Within r²SCAN, the (011) surface of TaNbN2 (Imm2) is found to have a surface energy per unit area of 3.18 J m⁻².